Calculated properties

r²SCAN predicts that magnetoplumbite-type SrGa$_{12}$O$_{19}$ has a conduction-band density-of-states effective mass of 0.28 m₀, a CB effective density of states at 300 K of 3.8e+18 per cm³, an energy separation to the next conduction band of 0.29 eV, an effective mass of a hole (m*$_h$) of 2.9 m₀, a hole DOS mass m$_{dh}$ of 3.2 m₀ and an effective density of states in the valence band at 300 K of 1.4e+20 per cm³. r²SCAN predicts that PdPtAgB [R3m] has an imaginary part of the dielectric constant due to interband transitions at 3 eV of 11 and an imaginary part of the dielectric constant due to interband transitions at 5 eV of 6.7. r2SCAN+U+rVV10 gives CoHfF$_6$ [C2/m] a hole mass along the a-axis of 13 m₀. r2SCAN+rVV10 gives Na$_4$ZnAs$_2$ [R$\bar{3}$m] a hole effective mass in the ab plane of 1.1 m₀ and a hole effective mass along c of 1.8 m₀. r²SCAN gives Fe$_4$CoGe$_2$ [R$\bar{3}$m] a ratio of absorption cross-section to particle volume for a small sphere suspended in water at wavelengths of 400 to 700 nm of 16 μm²/μm³ and a ratio of absorption cross-section to particle volume for a small sphere suspended in water at wavelengths of 700 to 1350 nm of 6.0 μm²/μm³. r²SCAN gives Sr$_3$Pd$_2$Cu$_4$ [C2/m] a V/N of 22 Å³ per atom. r2SCAN+rVV10 gives KPbInCl$_4$ [I4mm] an EFG V$_{zz}$ (K) of -1.00 ×10²¹ V/m², an electric field gradient asymmetry η at the potassium nucleus of 0.00, an absolute value of eQV_zz/h at the potassium nucleus of 1.46 MHz, a K NQR frequency ν$_{NQR}$ (highest line) of 0.729 MHz, an EFG V$_{zz}$ (Pb) of 1.24 ×10²¹ V/m² and an electric field gradient asymmetry η at the lead nucleus of 0.00. r²SCAN gives K2Pb(SeO3)2 [R-3m] a formation energy per atom of -1.4 eV atom⁻¹.